{"compound": "GaBBi2", "space_group": "P3m1", "system": "+1.6% biaxial strain in the (0001) plane, other dimensions held", "method": "PBE", "⟨d_NN⟩ [angstrom]": 2.530, "shortest Ga–X distance (X in the first shell) [angstrom]": 2.712, "d_max from Ga to its first coordination shell [angstrom]": 2.800}
{"compound": "HfZr2SiO8", "space_group": "I-4", "system": "+4.5% shear strain between [001] and [100]", "method": "PBE", "⟨d_NN⟩ [angstrom]": 1.890, "shortest Hf–X distance (X in the first shell) [angstrom]": 2.016, "d_max from Hf to its first coordination shell [angstrom]": 2.045}